Computed values

[HSE06 ΔSCF on r²SCAN+rVV10 geometries] OH-terminated amorphous InGaZnO₄ (6.9 OH nm⁻²), Hf atom (in Cl2HHfO; bonded to O and 2 Cl, and to 3 O of the surface) of the adsorbed product of the step O-HfCl3* + H2O → O-HfCl2(OH)* + HCl (earlier: HfCl4 binds at O-H and loses Cl as HCl), coverage 0.86 × 10¹⁴ cm⁻² (remark: its lab check passed, but had no case like this; one small patch, and a learned potential made the glass; the surface is metastable, as it has a lower form; its calibration, in a metal, may not carry over; the product may have lower forms; less sure for a transition metal in a compound): core-level Hf 4f7/2 binding energy (from the vacuum level of the adsorbate-free surface, calibrated to one measured line) = 21.13 eV
[rev-vdW-DF2//r²SCAN+rVV10] HNMe2 adsorbed on GaAs(100)-(2×2), ending in As dimers with one H each, intact molecule, surface coverage 0.78 nm^-2 (remark: not checked against measurements): adsorption energy (negative if bound) = -0.48 eV
[harmonic transition-state theory on optB88-vdW//rev-vdW-DF2] the reaction Ir(Me-amd)(CO)2* → Ir(CH3NC(CH3)NCH2)(CO)2* + H* on Ir(111) precovered with 5.6 CO per nm², 1.61 nm² cell, Me-amd: N,N'-dimethylacetamidinate (remark: the same calculation in rev-vdW-DF2 missed its lab check on clean surfaces' barriers; any barrier to entering the layer is left out; may be too fast, as any rise to the separated fragments isn't counted): log10 of the reaction probability per collision from the gas (300 °C, if the layer doesn't block it) = 0.0
[B3LYP-D4/C-PCM] second transition state in the aqueous cleavage of the Si-N bond of Si(OH)2F-NHSiH3 (a cluster model of silicon nitride) by F⁻ with NH4⁺, 3 further explicit waters, etchant at 1 mol/L, its parts already together, associative path; at this point: H transfer: Si-N distance (bond to the leaving group) = 1.826 Å, magnitude of the imaginary frequency = 775 cm-1
[r²SCAN with semicore states] amorphous indium gallium oxide with an atomic In:Ga ratio of 1:1, O atom (bonded to 2 In and 1 Ga at 1.87 to 2.12 Å), sample 5, generated by quenching, no defect introduced (remark: such values missed their lab check; a learned potential made the glass): quadrupole coupling C_Q of ¹⁷O = 6.09 MHz
[PBEsol on r²SCAN+rVV10 geometries] a free-standing (001) film of 6 cation layers cut from polar orthorhombic (Pca21) ZrO2, polar axis c, 1×2 cell, with 2 × (OH⁻ added on the positive face and H⁺ added on the negative face), doped with 2 Nd for Zr and 1 O vacancy per 53 Å² cell, dopants in the outermost cation layer at the polarization's positive face (remark: the same calculation in r2SCAN+rVV10 missed its lab check; includes a lasting rearrangement of the host; includes a rearrangement of a face with the dopants in the middle): segregation energy from the film's middle (negative if favorable) = -0.430 eV per Nd
[rev-vdW-DF2//r²SCAN+rVV10] amorphous SiO₂ surface with an F coverage of 4.1 nm⁻², ligand transfer F* + NbCl5 → Cl* + NbFCl4, which hands Cl to a top Si atom (originally bonded to 3 O and 1 F), surface unit cell of 1.45 nm² (remark: r2SCAN+rVV10 missed its lab check on barriers; one patch of a glass that a learned potential made; the surface is metastable, as it has a lower form): activation barrier (from the adsorbed state) = 1.23 eV, transition-state energy (relative to the separated reactants) = 0.70 eV, reverse barrier (from the adsorbed products) = 0.70 eV, overall barrier (largest rise from any state to a later one, desorption included) = 1.23 eV
[r2SCAN] monoclinic HfO2 in P21/c, Ti on Hf's site next to interstitial H, net spin 0 μB at charge -1 and 1 μB at charge -2, in a metastable form at charge -1 (remark: one charge is never the lowest (negative U); the pair isn't bound at some charges; such values missed their lab check): relaxation energy (charge -1, from the geometry of charge -2) = 0.92 eV, Huang Rhys factor (charge -1, from the geometry of charge -2) = 17, effective phonon energy (charge -1, along the -1/-2 configuration coordinate) = 47 meV, relaxation energy (charge -2, from the geometry of charge -1) = 0.94 eV, Huang Rhys factor (charge -2, from the geometry of charge -1) = 18, effective phonon energy (charge -2, along the -1/-2 configuration coordinate) = 46 meV
[ωB97M-V//ωB97X-D3(BJ)] gas-phase dissociative ionization e⁻ + Pt(MeCp)HMe2 → Pt(MeCp)HMe + CH3⁺ + 2 e⁻ (remark: not checked against measurements): thermochemical threshold energy at 0 K = 12.06 eV
[DD-r²SCAN] aluminium nitride (AlN), vacancy–Ga defect pair (VAl–GaAl), total spin moment of 2 μB in the -1 charge state and 1 μB in the -2 charge state (remark: such values missed their lab check): emission width at 0 K (electron capture at charge -1) = 0.56 eV, emission width at 0 K (hole capture at charge -2) = 0.52 eV
[ωB97X-D3(BJ)] gas-phase reaction Mo(CH₃O)₂F₄ + CH₃OH → Mo(CH₃O)₃F₃ + HF: Mo-F distance (reacting bond in the first reactant) = 1.88 Å, Mo-F Mayer bond order (reacting bond in the first reactant) = 0.85, Hirshfeld charge on the Mo in the first reactant = 1.05 e, H-O distance (reacting bond in the second reactant) = 0.96 Å, H-O Mayer bond order (reacting bond in the second reactant) = 0.98
[r2SCAN] In-Ga-Zn oxide (amorphous, 1:3:2 metal atomic ratio), O atom (bonded to 3 Ga; 2.74 Å from the defect) at interstitial H (charge -1; as a hydroxyl; nearest metals Ga at 2.4 Å, Ga at 2.7 Å, Ga at 2.7 Å, Zn at 2.7 Å and Zn at 2.7 Å) (remark: such values missed their lab check; a learned potential made the glass; metals trap two of the electrons, and in HSE06 such forms are almost never as stable as charge +1; includes a lasting rearrangement of the glass): quadrupole coupling C_Q of ¹⁷O = 6.37 MHz, field-gradient asymmetry η = 0.37
[HSE06] beta-gallium sesquioxide in No. 12, vacancy–Mg defect pair (VGa–MgGa), on Ga bonded to 4 O at 1.84 Å on average and Ga bonded to 4 O at 1.84 Å on average, magnetization 2 μB per cell at charge +2 and 1 μB per cell at charge +1 (remark: the same atoms are lower as another defect): transition level above valence band (+2/+1) = 0.62 eV, transition level below conduction band (+2/+1) = 3.59 eV
[DD-PBE0 on HSE06 geometries] zinc-blende GeSi in No. 216, Zn in an interstitial position (Znᵢ), an ordered alloy, charge +1, spin 1/2, about Td symmetry, nucleus: Zn with 4 Si at 2.50 Å and 6 Ge at 2.83 Å, part of the defect and with the most spin (remark: the isotropic part lacks core polarization): isotropic ⁶⁷Zn hyperfine coupling a = 739 MHz, axial ⁶⁷Zn hyperfine coupling b (A∥ = a + 2b) = 0.00 MHz
[r2SCAN] nickel monosilicide (NiSi) in No. 62, diffusion of interstitial Br, Br on the Si site with that atom kicked out in the ground state, at the highest saddle point for 3D diffusion, where Br has 3 Ni and 3 Si neighbors and host Si is off-lattice: shortest Br-Ni distance = 2.21 Å, shortest Br-Si distance = 2.28 Å, distance of Br from the nearest ideal Si site (a vacated one) = 1.55 Å
[r²SCAN+rVV10//rev-vdW-DF2] breakdown of CH₃N(CH)CH already adsorbed on Al/Ru-terminated RuAl(110) into CH₃NCH* and CH* (remark: the same calculation in rev-vdW-DF2 missed its lab check; the slab's lower magnetic state isn't used): activation barrier from the adsorbed reactant = 0.52 eV
[rev-vdW-DF2//r²SCAN+rVV10] clean W(110), reaction AlCl3 → AlCl2* + Cl* (dissociative adsorption), surface cell area 1.13 nm² (remark: r2SCAN+rVV10 missed its lab check on barriers): activation barrier (from the adsorbed state) = 0.01 eV, transition-state energy (relative to the separated reactants) = -2.41 eV, reverse barrier = 0.21 eV
[r2SCAN] monoclinic ZrO2 in P21/c, La on Zr's site next to Ta on Zr's site, charge 0, atom: O with 1 Ta at 1.94 Å, 1 Zr at 2.12 Å and 1 La at 2.45 Å, 1.9 Å from the defect: Bader charge of O (ground state) = -1.24 e, change in the Bader charge of O (from the perfect crystal) = 0.06 e
[RPBE-D3//r²SCAN+rVV10] O₂ on GaN(101̄0) with each top-layer Ga capped by one F and each top-layer N by one H, intact molecule, surface coverage 1.01 nm^-2 (remark: not checked against measurements; at best metastable, as a reacted form is lower in r2SCAN+rVV10): adsorption energy (negative if bound) = -0.14 eV
[PBEsol on rescaled r²SCAN geometries] TaC in Fm-3m (remark: not checked against measurements): bulk ballistic conductance per area at 300 K (along [011]) = 1.08 ×10¹⁵ S/m²
[PBE0-D3(BJ)//ωB97X-D3(BJ)] gas-phase formation of MoH(O)Cl₃ and GeH₃Cl from MoOCl₄ and GeH₄ via ligand exchange (remark: not checked against measurements): reaction enthalpy at 298 K = -12.7 kJ/mol
[HSE06 on r²SCAN geometries] amorphous In-Ga-Zn oxide (In:Ga:Zn = 1:1:4), Zn atom (bonded to 4 O; 2.43 Å from the defect) at interstitial H (charge +1; as a hydroxyl; nearest metals Zn at 2.4 Å, In at 2.5 Å, Zn at 2.5 Å, In at 2.6 Å and Zn at 2.7 Å) (remark: such values missed their lab check; a learned potential made the glass; includes a lasting rearrangement of the glass): quadrupole coupling C_Q of ⁶⁷Zn = 22.8 MHz
[B2GP-PLYP-D3(BJ)//ωB97X-D3(BJ)] the gas-phase dissociative ionization e⁻ + Ta(CH2SiMe3)Cl4 → TaCl4⁺ + CH2SiMe3 + 2 e⁻ (remark: not checked against measurements): thermochemical threshold energy at 0 K = 9.79 eV
[rev-vdW-DF2 with HSE06 band edges] paraguanajuatite (dibismuth triselenide), S substitutional on Se (SSe), at the 3a Wyckoff position, CN = 6 (Bi), d_avg = 3.07 Å, Δμi = 0 for all exchanged species, referenced to the pure elements (remark: not checked against measurements): formation energy with Fermi level in mid gap = -0.03 eV, most stable charge with Fermi level in mid gap = 0.00 e
[RPBE] common salt (NaCl) in No. 225, under uniaxial tension along [111], all other stress components relaxed (remark: past the first instability in r2SCAN): true tensile stress (at 22.5% tensile strain) = 6.68 GPa, true tensile stress (at 25% tensile strain) = 7.24 GPa, true tensile stress (at 27.5% tensile strain) = 7.75 GPa, true tensile stress (at 30% tensile strain) = 8.19 GPa, true tensile stress (at 32.5% tensile strain) = 8.57 GPa, true tensile stress (at 35% tensile strain) = 8.89 GPa
[r²SCAN+rVV10] Zr/h-BN free-standing monolayer with a pentagon-heptagon grain boundary, tilt angle 21.8°, homoelemental N-N bonds (one Zr atom) (remark: this method missed its lab check; the highest hop lies on one face, not in the crossing): energy relative to the free atom (at the transition state for passing through) = -0.42 eV, energy relative to bulk Zr (at the transition state for passing through) = 5.54 eV, energy relative to an adatom on the pristine sheet (at the transition state for passing through) = 0.59 eV
[HSE06] elemental silicon (Si), Se–Ge defect pair (SeSi–GeSi), charge +1, spin 1/2, about C3v symmetry, nucleus: Ge with 3 Si at 2.37 to 2.38 Å and 1 Se at 2.66 Å, part of the defect and with the most spin (remark: probably depends on the cell's size; the isotropic part lacks core polarization): principal ⁷³Ge hyperfine value (smallest in size) = -2.72 MHz, principal ⁷³Ge hyperfine value (middle in size) = -2.72 MHz, principal ⁷³Ge hyperfine value (largest in size) = -24.3 MHz
[r²SCAN+rVV10] polar orthorhombic Hf₀.₅Zr₀.₅O₂(111) thin film (space group Pca2_1) with platinum (111) top and bottom electrodes shorted together, 6 cation planes thick, ordered alloy, fcc Pt strained to fit the film, abrupt single-domain model, polarization counted from cubic fluorite, with 1 O removed for each outermost cation at its top interface, polarized toward the top interface (remark: not checked against measurements; an electrode reconstructed; the film became polar in the plane at an interface): out-of-plane electric field in the film (negative if it opposes the polarization) = -6.6 MV/cm
[HSE06] tausonite (strontium titanium trioxide), Pt substitutional on Sr (PtSr) (remark: this charge state isn't settled): distance from the Pt atom to its nearest neighbour, O (charge +6) = 1.94 Å, displacement of the Pt atom from the lattice site (charge +6) = 0.88 Å, distance from the Pt atom to its nearest neighbour, O (charge +5) = 1.94 Å, displacement of the Pt atom from the lattice site (charge +5) = 0.97 Å, distance from the Pt atom to its nearest neighbour, O (charge +2) = 1.88 Å, displacement of the Pt atom from the lattice site (charge +2) = 1.04 Å
[r2SCAN] Zn-substituted m-phase Hf₀.₅Zr₀.₅O₂ (P21/c) with a Zn cation fraction of 3.12% and a compensating O-vacancy fraction of 1.56%, coherent with the (111) plane of the polar phase at 0% biaxial strain, in its own most stable orientation, one SQS supercell (Zr₁₆Hf₁₅ZnO₆₃) (remark: not checked against measurements; the monoclinic phase is strongly distorted): energy relative to the polar Pca21 film = 27.0 meV per formula unit
[optB88-vdW//rev-vdW-DF2] reaction Rh(EtCp)(CO)2* + O* → Rh(CO)2* + cyclo[C(CH2CH3)(O)CHCHCHCH]* on Rh(111) precovered with 7.6 O per nm², 1.57 nm² surface supercell (remark: the same calculation in rev-vdW-DF2 missed its lab check on clean surfaces' barriers; the layer rearranges into a higher form than its reference, and a lower one may exist; the layer has a lower arrangement that the search missed; the barrier may be too high, as the path starts above the reactants' lowest state; the search may have missed a lower arrangement of the layer; the path may rise further; the barrier may be too low, as DFT didn't follow the whole path; a lower path may have been missed; only an estimate, as no saddle converged): activation barrier from the separately adsorbed reactants = 2.96 eV
[r2SCAN] molybdenum hemicarbide (Mo₂C) in No. 60, ζ-Fe₂N type, a < c < b, tensile σ along [100] only, all other stress components zero: stiffness of the softest long-wavelength acoustic wave (at 12.5% tensile strain) = 32.3 GPa